Computed values

ScCrGe [Pnma, orthorhombic] was studied in DFT-PBE, where its calculated gap between filled and empty bands at the mesh's k-points, which can be wider than the band gap (0 if under 0.1 eV) equals 0.00 eV.

Within DFT-PBE, TmNi3Al2 [P6/mmm, hexagonal] (remark: 4f levels left out) is found to have a calculated gap between filled and empty bands at the mesh's k-points, which can be wider than the band gap (0 if under 0.1 eV) of 0.00 eV.

Ba2CaV3O9 [C2/m, monoclinic] was studied in DFT (r2SCAN), where its calculated gap between filled and empty bands at the mesh's k-points, which can be wider than the band gap (0 if under 0.1 eV) equals 0.16 eV.

Within DFT (r2SCAN), Mn2VPO7 [Cm, monoclinic] is found to have a calculated gap between filled and empty bands at the mesh's k-points, which can be wider than the band gap (0 if under 0.1 eV) of 1.15 eV.

Cs4CuNiF8 [P4/mmm, tetragonal] was studied in DFT (r2SCAN), where its calculated gap between filled and empty bands at the mesh's k-points, which can be wider than the band gap (0 if under 0.1 eV) equals 0.17 eV.

CdCrBO4 [Ccc2] was studied in PBE+U, where its calculated gap between filled and empty bands at the mesh's k-points, which can be wider than the band gap (0 if under 0.1 eV) equals 1.23 eV.

AgCuCoO2 [Pnma, orthorhombic] was studied in PBE+U, where its calculated gap between filled and empty bands at the mesh's k-points, which can be wider than the band gap (0 if under 0.1 eV) equals 0.00 eV.

Mg3CoZn9Si5 [P-62m, hexagonal] was studied in DFT-PBE, where its calculated gap between filled and empty bands at the mesh's k-points, which can be wider than the band gap (0 if under 0.1 eV) equals 0.00 eV.

HgMnF3 [Cmcm] was studied in PBE+U, where its calculated gap between filled and empty bands at the mesh's k-points, which can be wider than the band gap (0 if under 0.1 eV) equals 0.00 eV.

CuCrP2O7 [C2, monoclinic] was studied in DFT (r2SCAN), where its calculated gap between filled and empty bands at the mesh's k-points, which can be wider than the band gap (0 if under 0.1 eV) equals 0.00 eV.

Within PBE+U, Cs3LaV2O8 [P2_1/m, monoclinic] is found to have a calculated gap between filled and empty bands at the mesh's k-points, which can be wider than the band gap (0 if under 0.1 eV) of 3.70 eV.

Na2V3O8 [P4bm] was studied in DFT (r2SCAN), where its calculated gap between filled and empty bands at the mesh's k-points, which can be wider than the band gap (0 if under 0.1 eV) equals 1.19 eV.

Within PBE+U, GdCr4Ga2 [P4_2/mnm, tetragonal] is found to have a calculated gap between filled and empty bands at the mesh's k-points, which can be wider than the band gap (0 if under 0.1 eV) of 0.00 eV.

Within PBE+U, Ba6Ti5MnO18 [P3m1] is found to have a calculated gap between filled and empty bands at the mesh's k-points, which can be wider than the band gap (0 if under 0.1 eV) of 1.84 eV.

Within DFT (r2SCAN), BaScVO4 [Cmcm] is found to have a calculated gap between filled and empty bands at the mesh's k-points, which can be wider than the band gap (0 if under 0.1 eV) of 0.00 eV.

RbFe4O5F [C2/m, monoclinic] was studied in PBE+U, where its calculated gap between filled and empty bands at the mesh's k-points, which can be wider than the band gap (0 if under 0.1 eV) equals 0.00 eV.

Within PBE+U, Pb2NiB2O6 [P2_1/c, monoclinic] is found to have a calculated gap between filled and empty bands at the mesh's k-points, which can be wider than the band gap (0 if under 0.1 eV) of 2.90 eV.

Eu3In4Si6 [P-3m1, trigonal] was studied in PBE+U, where its calculated gap between filled and empty bands at the mesh's k-points, which can be wider than the band gap (0 if under 0.1 eV) equals 0.00 eV.

Within PBE+U, YCr3Co4O12 [Im-3, cubic] is found to have a calculated gap between filled and empty bands at the mesh's k-points, which can be wider than the band gap (0 if under 0.1 eV) of 1.06 eV.

Rb4NiBi2 [C222_1, orthorhombic] was studied in DFT-PBE, where its calculated gap between filled and empty bands at the mesh's k-points, which can be wider than the band gap (0 if under 0.1 eV) equals 0.21 eV.

Within DFT (r2SCAN), V3In2O8 [P4bm] is found to have a calculated gap between filled and empty bands at the mesh's k-points, which can be wider than the band gap (0 if under 0.1 eV) of 1.31 eV.

MgV2O5 [Cmcm, orthorhombic] was studied in PBE+U, where its calculated gap between filled and empty bands at the mesh's k-points, which can be wider than the band gap (0 if under 0.1 eV) equals 2.45 eV.

Li3Mn5Tl4O12 [C2/m, monoclinic] was studied in PBE+U, where its calculated gap between filled and empty bands at the mesh's k-points, which can be wider than the band gap (0 if under 0.1 eV) equals 0.00 eV.

Within DFT (r2SCAN), AgCoCrO4 [Imma] is found to have a calculated gap between filled and empty bands at the mesh's k-points, which can be wider than the band gap (0 if under 0.1 eV) of 0.00 eV.

Within DFT (r2SCAN), LiAgV2F8 [Cmcm, orthorhombic] is found to have a calculated gap between filled and empty bands at the mesh's k-points, which can be wider than the band gap (0 if under 0.1 eV) of 1.27 eV.

Within PBE+U, RbGd2Si4 [Ima2, orthorhombic] is found to have a calculated gap between filled and empty bands at the mesh's k-points, which can be wider than the band gap (0 if under 0.1 eV) of 0.00 eV.

AgCrF4 [P2/c, monoclinic] was studied in PBE+U, where its calculated gap between filled and empty bands at the mesh's k-points, which can be wider than the band gap (0 if under 0.1 eV) equals 2.11 eV.

Within PBE+U, Gd3Os2Ge3 [Cmcm, orthorhombic] is found to have a calculated gap between filled and empty bands at the mesh's k-points, which can be wider than the band gap (0 if under 0.1 eV) of 0.00 eV.

Within DFT (r2SCAN), Sr2MnReO6 [Fm-3m, cubic] is found to have a calculated gap between filled and empty bands at the mesh's k-points, which can be wider than the band gap (0 if under 0.1 eV) of 0.00 eV.

ErFe3C3 [P6_3/mmc, hexagonal] was studied in DFT-PBE (remark: 4f levels left out), where its calculated gap between filled and empty bands at the mesh's k-points, which can be wider than the band gap (0 if under 0.1 eV) equals 0.00 eV.

Within DFT-PBE, Be6Mn2FeNi20 [Fm-3m] is found to have a calculated gap between filled and empty bands at the mesh's k-points, which can be wider than the band gap (0 if under 0.1 eV) of 0.00 eV.

LuFe4C4 [P4_2/n, tetragonal] was studied in DFT-PBE, where its calculated gap between filled and empty bands at the mesh's k-points, which can be wider than the band gap (0 if under 0.1 eV) equals 0.00 eV.